compound; case; theory; remark; result
otherwise Cl-saturated Si(001)(2×1); reaction SiH3CH3(g) → SiH2CH3* + H* (dissociative adsorption) at the two atoms of one dimer (bare Si and bare Si), cell cross-section 2.36 nm² parallel to the surface; transition-state theory on HSE06-D3(BJ)//r2SCAN+rVV10 with a ωB97M-V cluster correction; r2SCAN+rVV10 missed its lab check on barriers; "log rate (base 10, s⁻¹ per free site) with the gas at 1 Torr as the initial state, at 400 °C 4.4; log rate (base 10, s⁻¹ per free site) with the gas at 1 Torr as the initial state, at 600 °C 3.8; log rate (base 10, s⁻¹ per free site) with the gas at 1 Torr as the initial state, at 800 °C 3.5; log rate (base 10, s⁻¹ per free site) with the gas at 1 Torr as the initial state, at 1000 °C 3.3; base-10 logarithm of the rate constant (s⁻¹) at 400 °C, with the adsorbed state as the initial state 9.5; base-10 logarithm of the rate constant (s⁻¹) at 600 °C, with the adsorbed state as the initial state 10.2"
α-cristobalite SiO2(101) with surface densities of 2.4 × 10^14 cm⁻² OSiMe3 and 2.4 × 10^14 cm⁻² OH; etch step (*O)Si(CH3)3 + HF(g) → (*O)SiF(CH3)2 + CH4(g) (HF replacing CH3), simulation cell with a 1.63 nm² cross-section parallel to the surface; transition-state theory on RPBE//r2SCAN+rVV10; r2SCAN+rVV10 missed its lab check on barriers; "lg(r/s⁻¹) per free surface site at 25 °C, starting from the gas at a pressure of 1 Torr -25.2; lg(r/s⁻¹) per free surface site at 250 °C, starting from the gas at a pressure of 1 Torr -13.4; lg(r/s⁻¹) per free surface site at 600 °C, starting from the gas at a pressure of 1 Torr -7.0"